Calculated properties

[r2SCAN] KH2PO3Se (Cm), +1.2% shear strain between [100] and [010]: energy relative to the unstrained cell = 0.151 meV/atom, shear stress = 0.281 GPa
[AM05] rhombohedral AlPdSr₂ (R3m, No. 160) (remark: doubtful: it includes the strain energy of another functional's geometry): formation energy = -0.41 eV per atom
[HSE12s] In4CuO7 (C2/m), at 8 GPa: density of states within about 0.4 eV of the Fermi level = 0.046 states/eV per atom
[PBEsol] monoclinic VPrOSe₂ (C2/m, No. 12), -1.5% biaxial strain in the (001) plane, other dimensions held: density of states within about 0.2 eV of the Fermi level = 1.754 states/eV per atom, spin polarisation near the Fermi level = 97.23 %, largest spin moment on one atom = 1.881 μB, energy relative to the unstrained cell = 6.503 meV/atom, mean in-plane stress, positive in tension = -3.834 GPa
[TM] tetragonal FeLaMg₂Ba (P4/mmm, No. 123), -2% biaxial strain in the (001) plane: volume = 26.7 Å³ per atom
[rev-vdW-DF2] trigonal Ag₂SrC₂O₆ (P3̄, No. 147) (remark: doubtful): hole mass (harmonic mean over directions) = 2.507 m_e
[SevenNet-0 (machine-learned potential)] tetragonal Bi₂MgLa (I4/mmm, No. 139): elastic constant C44 = 13.59 GPa, Poisson's ratio (Hill average) = 0.323, longitudinal speed of sound in a polycrystal = 2.779 km/s, transverse speed of sound in a polycrystal = 1.421 km/s, elastic Debye temperature = 152.5 K
[r2SCAN] tetragonal Al₂Nb₃ (P4/mbm, No. 127), at 10 GPa: lattice constant a = 6.875 Å, lattice constant c = 3.421 Å, density = 6.834 g/cm³, mean distance to the nearest neighbour = 2.554 Å, shortest distance from Al to its first shell of neighbours = 2.440 Å, longest distance from Al to its first shell of neighbours = 2.715 Å